Task: estimate the MACE-MPA-0 (machine-learned potential) result for TiWRuIr (space group P4mm).
Answer: stiffness matrix element C44 109.2 GPa, Poisson's ratio (Voigt–Reuss–Hill average) 0.381, longitudinal sound velocity v$_l$ (polycrystalline) 4.484 km/s, polycrystalline shear wave velocity 1.969 km/s and Debye temperature from elastic wave velocities 268.3 K

Q: What does PBE0@PBE give for NaCl-type strontium selenide (uniaxially strained by -2.4% along [110])?
A: The calculated E$_g$ (direct) is 4.273 eV.
Experiment gives unstrained SrSe (NaCl type, Fm-3m) a smallest direct gap of 4.47 eV (single crystal, 2 K, direct gap at X point).

Q: What does DFT-PBEsol give for hexagonal close-packed zinc?
A: The unit cell dimension a is 2.592 Å, the mass density is 7.619 g/cc, the mean NN distance is 2.592 Å and the shortest Zn nearest-neighbour distance is 2.592 Å.
Measurements on it find a = 2.66, c = 4.94 Å (hexagonal) and a density of 7.13 g/cm³ (at STP).

Task: estimate the PET-MAD-S 1.6 (machine-learned potential) result for CaScSiH (space group P$\bar{6}$m2).
Answer: atomic volume 19.4 Å³ per atom